Calculated properties

We ran GGA-PBEsol on a slab cut parallel to the (100) plane of RuCoGeSi (about 14 Å thick (on the ordered crystal's own axes), with Pd for the outermost Ge) and found that its magnetic moment per atom is 0.26 μ_B/atom.

We ran GGA-PBE on Ba2TiVS6 (barium titanium vanadium sulfide) (P-3m1, #164) and found that its magnetic moment per atom is 0.02 μ_B/atom.

We ran r²SCAN on a (11-20)-oriented surface of FeMnSSe (R3m, #160) (7.0 Å film) and found that its magnetic moment per atom is 1.71 μ_B/atom.

We ran DFT-LDA on CoMnAs2 (cobalt manganese arsenide) (Pmn2_1, #31) and found that its magnetic moment per atom is 0.29 μ_B/atom.